B2 Cr1 O6 Sr1 [P-1] by r²SCAN+U → calculated energy gap 0.39 eV
Br6 Pb2 Pd1 [P21/c] by DFT-HSE06 → calculated energy gap 2.39 eV
layered perovskite K2MgF4 by DD-r²SCANH → calculated energy gap 12.88 eV
I-copper(I) tetrathiomolybdate [I-42m] by DFT-HSE06 → calculated energy gap 1.89 eV